First-principles data

1. reaction Al(N(CH3)2)(CH3)2* → Al(N(CH3)2)(CH3)* + CH3* on Mo(110): rev-vdW-DF2 (remark: this method puts whole depositions too far uphill) reaction energy (each species adsorbed separately) -0.50 eV
2. the reaction RuCp(CO)* → Ru(CO)* + (Cp)* on Ru(10-15): RPBE//rev-vdW-DF2 (remark: this method puts whole depositions too far uphill) reaction energy (each species adsorbed separately) 0.19 eV
3. TiN(100) (clean surface), reaction [C2H3O2]* + TiCl4 → Cl* + [C2H3O2]TiCl3* at a full inhibitor layer of acetic acid (bound by AcOH → C2H3O2* + ½ H2; 5.6 per nm²), cell footprint 1.78 nm²: rev-vdW-DF2//r2SCAN+rVV10 (remark: not checked against measurements) reaction energy (from the separated reactants to the adsorbed products) -0.08 eV
4. Cl transfer from Al(CH3CH(CH2)CH3)2Cl* to the Al/Ni-terminated NiAl(110) surface to give Al(CH3CH(CH2)CH3)2* and Cl*: optB88-vdW//rev-vdW-DF2 (remark: this method puts whole depositions too far uphill) reaction energy (each species adsorbed separately) 0.24 eV
5. the reaction hfac* + N2H4* → Hhfac* + NH2NH* on Ir(111), Hhfac: hexafluoroacetylacetone (enol), hfac: hexafluoroacetylacetonate: rev-vdW-DF2 (remark: not checked against measurements) reaction energy (each species adsorbed separately) -0.36 eV
6. clean tungsten (110) surface, reaction AlMe2(OiPr) → AlC4H10O* + CH3* (AlMe2(OiPr) = isopropoxodimethylaluminium) at a full inhibitor layer of acetylacetone (enol) (bound by Hacac → C5H7O2* + ½ H2; 2.7 per nm²), less one molecule per cell,, cell footprint 1.48 nm²: rev-vdW-DF2//r2SCAN+rVV10 (remark: not checked against measurements) reaction energy (from the separated reactants to the adsorbed products) -2.50 eV
7. the reaction MoF5* + SiCl3* → MoF4* + SiCl3F* on Si-terminated hexagonal MoSi2(10-11): optB88-vdW//rev-vdW-DF2 (remark: this method puts whole depositions too far uphill; the surface itself rearranges) reaction energy (each species adsorbed separately) -0.33 eV
8. CH3NH2* dissociation into CH3* and NH2* on Rh(111): optB88-vdW//rev-vdW-DF2 (remark: not checked against measurements) reaction energy (each species adsorbed separately) 0.27 eV
9. OH-terminated amorphous SiO2 (4.1 OH/nm²), reaction O-H* + (O)2Sn(NMe2)2* → (O)3Sn(NMe2)* + HNMe2 (later ligand exchange; following O-H* + Sn(NMe2)4 → O-Sn(NMe2)3* + HNMe2 and then O-H* + O-Sn(NMe2)3* → (O)2Sn(NMe2)2* + HNMe2; the grafted Sn is bonded to two O of the surface), cell cross-section 1.45 nm² parallel to the surface: ωB97M-V//r2SCAN+rVV10 with a CCSD(T) cluster correction (remark: not checked against measurements; may be largely strain; one patch of a glass that a learned potential made) reaction energy (to the separated products) 0.55 eV, reaction energy (to the adsorbed products, before desorption) -0.89 eV, desorption energy of the gaseous product 1.44 eV
10. amorphous Si3N4 film surface with NH2 and NH site densities of 4.3 and 4.3 nm⁻², respectively, reaction N-H* + Hf(MeCp)2Me(OMe) → N-Hf(MeCp)2(OMe)* + CH4 (Hf(MeCp)2Me(OMe) = methoxo(methyl)bis(methylcyclopentadienyl)hafnium), cell footprint 1.16 nm²: HSE06-D3(BJ)//r2SCAN+rVV10 (remark: not checked against measurements; its edge-sharing tetrahedra may be unusually reactive; one patch of a glass that a learned potential made; the slab has a lower form) reaction energy (from the separated reactants to the adsorbed products) -2.32 eV, reaction energy (from the separated reactants to the separated products) -2.14 eV, desorption energy of the gaseous product 0.18 eV
11. AlClI(ads) → AlCl(ads) + I(ads) on Al-terminated Al3Ti(110): optB88-vdW//rev-vdW-DF2 (remark: this method puts whole depositions too far uphill) reaction energy (each species adsorbed separately) 0.24 eV
12. SiCl2CH3* dissociation to CH3* + SiCl2* on Mo3Si(110)-Si: optB88-vdW//rev-vdW-DF2 (remark: not checked against measurements) reaction energy (each species adsorbed separately) 0.32 eV